First-principles data

compound  system  theory  remark  result
OH-terminated amorphous HfO2 (6.7 OH nm⁻²)  reaction [C6H6N]* + MoCl5 → Cl* + [C6H6N]MoCl4 at a full inhibitor layer of aniline (bound by aniline + OH* → C6H6N* + H2O; 4.2 per nm²), less one molecule per cell,, simulation cell cross-section 1.19 nm²  r²SCAN+rVV10  one patch of a glass that a learned potential made  transition-state Bader charge of the reacting Hf atom 2.67 e; transition-state Bader charge of the reacting N atom -1.34 e; transition-state Bader charge of the reacting Mo atom 1.89 e; transition-state Bader charge of the reacting Cl atom -0.67 e
reaction Mo(N(CH3)2)* → Mo(CH3NCH2)* + H* on Mo(110)  -  RPBE//rev-vdW-DF2  -  activation energy (E_a) relative to the adsorbed reactant state 0.87 eV
near-interface regular Hf–O bond, a-HfO2 on a-In2O3  2.0 Å into the amorphous HfO2 from interface 1, total charge 0, reaction: Hf-O + H2 → Hf-H + H-O  HISS  one path at one site in one model; an end point may not be fully relaxed; not checked against measurements  E_IS relative to neutral site + H2(g) 0.51 eV
ZrO2(-111) (monoclinic, fluorinated surface, 18.0 F/nm²)  etch step *ZrF5 + *O + HF(g) + H2O(g) → *ZrF5-F + *O-H + H2O(g) (HF splitting its H-F bond over ZrF5 and O, with H2O as the proton's relay), 1.33 nm^2 surface supercell  r²SCAN+rVV10  not checked against measurements; other bonds change too; the product is barely a minimum; the product isn't quite the equation's; the surface is metastable, as it has a lower form  energy of reaction from the isolated reactants to the adsorbed products, without desorption -0.90 eV; desorption energy (E_des) of the gas-phase product 0.89 eV